First-principles data

Crystal & System & Theory & Remark & Result \\
\hline
silicon-oxygen glass (33.3 at.% Si and 66.7 at.% O) & scandium replacing silicon (ScSi), mean across sites & r2SCAN meta-GGA & the same calculation in HSE06 failed its lab check; a learned potential made the glass & ε(-/0) − E$_v$ 1.29 eV \\
amorphous La2Hf2O7 & O vacancy, mean over sites & r2SCAN meta-GGA & the same calculation in HSE06 failed its lab check; a learned potential made the glass & ε(+/2+) − E$_v$ 2.98 eV; ε(0/+) − E$_v$ 3.34 eV; ε(-/0) − E$_v$ 3.78 eV; ε(2-/-) − E$_v$ 4.02 eV; ε(2-/0) − E$_v$ 3.90 eV \\
Nb$_{0.66}$Ta$_{0.13}$Zn$_{0.08}$Te$_{0.13}$O$_{2.31}$ glass & - & r²SCAN+rVV10 & a learned potential made the glass & κ$_{min}$ (Cahill-Pohl, 300 K) 0.78 W m-1 K-1; Cahill-Pohl lower limit to the thermal conductivity at high T 0.85 W m-1 K-1; longitudinal sound velocity 4.26 km/s; transverse sound velocity v$_t$ 2.40 km/s \\
CH glass (atomic ratio C:H = 73:27, mass density 2.521 g cm⁻³) & - & r²SCAN+rVV10 & a learned potential made the glass; the glass is under strong stress; this method failed its lab check; its conductivities tend to be low & Allen-Feldman thermal conductivity at 100 K 0.399 W m-1 K-1; Allen-Feldman thermal conductivity at 150 K 0.731 W m-1 K-1; Allen-Feldman thermal conductivity at 200 K 1.06 W m-1 K-1; Allen-Feldman thermal conductivity at 250 K 1.36 W m-1 K-1; Allen-Feldman thermal conductivity at 400 K 2.00 W m-1 K-1; Allen-Feldman thermal conductivity at 500 K 2.27 W m-1 K-1 \\
silicon boron oxynitride glass (Si$_{0.78}$B$_{0.22}$O$_{1.569}$N$_{0.214}$) & - & r2SCAN meta-GGA & a learned potential made the glass & static relative permittivity 3.917 \\
amorphous MgAl2O4 & O vacancy, mean over sites & HSE06 hybrid DFT & this method failed its lab check; a learned potential made the glass & effective U for charge state +1 -0.61 eV; effective U for charge state 0 2.07 eV; effective U for charge state -1 -0.24 eV \\
Se$_{0.63}$Ge$_{0.25}$Te$_{0.12}$ glass & - & r²SCAN+rVV10 & a learned potential made the glass; its conductivities tend to be high & κ$_{min}$ (Cahill-Pohl, 300 K) 0.24 W m-1 K-1; Cahill-Pohl lower limit to the thermal conductivity at high T 0.25 W m-1 K-1; longitudinal sound velocity 2.12 km/s; transverse sound velocity v$_t$ 1.14 km/s \\
Al$_{0.57}$Zn$_{0.19}$Na$_{0.14}$Si$_{0.1}$O$_{1.32}$ glass & - & r²SCAN+rVV10 & a learned potential made the glass; this method failed its lab check; its conductivities tend to be low & Allen-Feldman thermal conductivity at 100 K 0.472 W m-1 K-1; Allen-Feldman thermal conductivity at 150 K 0.680 W m-1 K-1; Allen-Feldman thermal conductivity at 200 K 0.828 W m-1 K-1; Allen-Feldman thermal conductivity at 250 K 0.933 W m-1 K-1; Allen-Feldman thermal conductivity at 400 K 1.11 W m-1 K-1; Allen-Feldman thermal conductivity at 500 K 1.17 W m-1 K-1 \\